Compound, Symmetry, Case, Method, Remark, Result
tetragonal GaGePt6, I-42m, -, PBEsol+SOC, -, D(E) averaged from about 0.2 eV below to about 0.2 eV above EF 0.579 states/eV per atom
tetragonal HfSi4TiZr4, P4/m, -, HISS, -, D(E) averaged from about 0.2 eV below to about 0.2 eV above EF 0.534 states/eV per atom
VCrMnGe, F-43m, -, DFT (PBEsol), doubtful, D(E) averaged from about 0.2 eV below to about 0.2 eV above EF 0.800 states/eV per atom; average band velocity magnitude at EF 2.023 10⁵ m/s; spin polarisation in the vicinity of the Fermi level -70.37 %; largest atomic spin magnetic moment 1.284 μ_B
cubic CrIrTiZn, F-43m, -1% uniaxial strain along [001], optB88-vdW, -, D(E) averaged from about 0.2 eV below to about 0.2 eV above EF 0.256 states/eV per atom; average band velocity magnitude at EF 2.256 10⁵ m/s; spin polarisation in the vicinity of the Fermi level -67.28 %; largest atomic spin magnetic moment 2.776 μ_B